DFT results

Calculations on a surface Al atom (bonded to 6 Al, and to Cl and Ta of the adsorbate; 0.4 Å above the adsorbate-free surface's top heavy atom) beside intact adsorbed TaCl5 on clean Al(111) (coverage 0.91 per nm²) with r2SCAN on r2SCAN+rVV10 geometries yield a Bader charge of Al (ground state) of 0.70 e and a Bader charge of Al (with the core hole, counting its charge) of -0.50 e.